| formula | space group | case | method | result |
|---|---|---|---|---|
| Ti2Sr3GeO9 | P-3m1 | on the lattice of Sr3Ti2SnO9 | HISS | calculated smallest direct gap 4.616 eV |
| PbPt2Zr2Si | R3m | - | PBEsol on HSE06 bands with spin–orbit coupling | electron mobility at 300 K (mean over directions) 67.35 cm²/(V s); electron mobility at 300 K (in the basal plane) 67.93 cm²/(V s); electron mobility at 300 K (along c) 66.19 cm²/(V s); hole mobility at 300 K (mean over directions) 170.3 cm²/(V s); hole mobility at 300 K (in the basal plane) 223.6 cm²/(V s); hole mobility at 300 K (along c) 63.75 cm²/(V s) |